Simulation summary

Fe6PdPt3Ni4 [P1] by HSE03 (remark: doubtful: the cells may be in different spin or electronic states, so their differences needn't come from the stated change) => net moment 1.7 μB/atom
Rb2AuCuTe2, film, in (100) orientation,, slab thickness of about 8 Å, indexed in the ordered cell, Rb atoms nearest the surface replaced with Cs by DFT-HSE06 => computed smallest direct gap 2.147 eV
tetragonal NbRh2Al3 [#123] by DFT-HSE06 => density of states within about 0.2 eV of the Fermi level 0.296 states/eV per atom
(100)-oriented orthorhombic Mn3B4 surface [#71], 5.8 Å slab by HSE03 => density of states within about 0.2 eV of the Fermi level 0.275 states/eV per atom, spin polarisation near the Fermi level -34.55 %, largest spin moment on one atom 3.651 μB
RuIn3, film, in (100) orientation,, around 7 Å in thickness by DFT (LDA) => computed band gap 0.0 eV
(010)-oriented orthorhombic AuAg4In surface [#65], 12.5 Å slab by DFT-HSE06 (remark: doubtful) => density of states within about 0.2 eV of the Fermi level 0.229 states/eV per atom
rhombohedral Mo2Cr3Fe [#166], neutral C_i center, supercell size: 24 atoms by vdW-DF3-opt2 => density of states within about 0.4 eV of the Fermi level 1.117 states/eV per atom
(001)-oriented tetragonal ScMnGe surface [#129], 20.2 Å slab by DFT-HSE06 (remark: doubtful: it includes the strain energy of another functional's geometry) => surface energy 1.1 J/m2
(001)-oriented monoclinic Pt4AuSn surface [#11], 13.8 Å slab by DFT-PBEsol => work function 5.1 eV
UIrSi3 [I4mm] by DFT-HSE06 => density of states within about 0.2 eV of the Fermi level 0.333 states/eV per atom, spin polarisation near the Fermi level 24.34 %, largest spin moment on one atom 2.169 μB
tetragonal La2Rh3AlSi4 [#115], neutral V_Rh center (5-fold site), relative to the pure elements, supercell of 30 atoms by DFT-PBEsol => defect formation energy 2.3 eV
V2TiO5 [Cmcm], (001) surface, 9.7 Å film by DFT-PBEsol (remark: doubtful: the result may have an error that comes from the set-up or the analysis) => largest spin moment on one atom 1.424 μB
Pd3Zn2O8 [C2/m] by DFT-PBEsol => lowest optical phonon at the zone centre (negative if imaginary) 115.5 cm⁻¹
W4NiIr5Co6 [Cmc21], far pair by r2SCAN+rVV10 => density of states within about 0.4 eV of the Fermi level 0.548 states/eV per atom, spin polarisation near the Fermi level 9.67 %, net spin moment of the cell 12.67 μB, largest spin moment on one atom 1.467 μB
(100)-oriented tetragonal BaFeRhP2 surface [#119], 5.8 Å slab by DFT-PBEsol => work function 3.9 eV
(100)-oriented tetragonal TiNb3C2N2 surface [#139], 4.4 Å slab by DFT-r2SCAN => surface energy 1.5 J/m2
(110)-oriented tetragonal W4Pt5Cu surface [#123], 7.7 Å slab by MACE-MPA-0 (machine-learned potential) => surface energy 2.3 J/m2
SrCa2Zn2 [P4/mbm], Cd substituting for Ca, 12.5% Cd by DFT-r2SCAN => density of states within about 0.4 eV of the Fermi level 0.699 states/eV per atom
(11-20)-oriented trigonal Ga2Al2P3As surface [#156], 3.9 Å slab by DFT-PBEsol => ionization energy 5.8 eV
Zr2FeIn, film, in (110) orientation,, slab thickness of about 9 Å, indexed in the ordered cell, In atoms nearest the surface replaced with Al by DFT-PBEsol => density of states within about 0.2 eV of the Fermi level 0.782 states/eV per atom
monoclinic LaPdPt3Al3 [#10] by DFT-r2SCAN => density 10.69 g/cm³, mean distance to the nearest neighbour 2.614 Å, lattice constant a 7.402 Å, lattice constant b 4.270 Å, lattice constant c 9.290 Å, β of the conventional cell 105.4 °
rhombohedral Ta4Nb2VC7 [#160], Si_C center (site 6 of 7), x_Si = 4.76% by HISS => density of states within about 0.4 eV of the Fermi level 0.271 states/eV per atom
ZrPd5Zn4 [P4/mmm], In substituting for Zn (site 2 of 2), 1 in 16 by DFT-r2SCAN => substitution energy 0.4 eV
Co2NiAl3 [P3m1], neutral Co-on-Ni antisite, 54-atom cell by DFT-r2SCAN => density of states within about 0.4 eV of the Fermi level 0.592 states/eV per atom, spin polarisation near the Fermi level -42.95 %
orthorhombic Hf3AlN [#63], Ca_Hf center (14-fold site), x_Ca = 16.7% by DFT (LDA) => density of states within about 0.4 eV of the Fermi level 0.572 states/eV per atom
monoclinic MgZn2InGaO6 [#6] by DFT (LDA) => energy of formation -2.2 eV/atom
tetragonal Pd6CuIn [#123], Pt_Pd center (next to 2 Cu, 2 In and 8 Pd), on 1 of 24 sublattice sites by DFT-PBEsol => substitution energy 0.0 eV
(11-20)-oriented trigonal AuCu5Sn6 surface [#162], 7.2 Å slab by DFT-r2SCAN => surface energy 0.8 J/m2
(100)-oriented tetragonal Sc5Se4S surface [#87], 8.5 Å slab by DFT-PBEsol => work function 3.0 eV
La2Ni3Pd4 [Fmmm] by HSE12s => density of states within about 0.4 eV of the Fermi level 0.440 states/eV per atom
monoclinic potassium gold(III) chloride [#14], Co_Au center (site 1 of 2), on 1 of 4 sublattice sites by DFT-HSE06 (remark: doubtful) => computed widest gap near the Fermi level 2.350 eV
trigonal In2Al6AsSb7 [#156], Ge_In center (next to 3 As and 1 Sb), on 1 of 6 sublattice sites by DFT-PBEsol => substitution energy 1.1 eV